Simulation summary

Mn5Si3-type Zr5Si3 (space group P63/mcm), r2SCAN structure by LAK + Boltzmann transport with a constant relaxation time (remark: the same calculation in r2SCAN missed its lab check on Hall coefficients for a constant mean free path; a component's sign depends on the scattering that is assumed) -> ordinary RH at 295 K (H ∥ a, low-field limit, negative if electron-like) 0.345 ×10⁻¹⁰ m³/C, normal Hall coefficient at 295 K in a weak magnetic field parallel to c (negative for n-type conduction) 11.2 ×10⁻¹⁰ m³/C, orientationally averaged weak-field ordinary Hall coefficient at 295 K 3.98 ×10⁻¹⁰ m³/C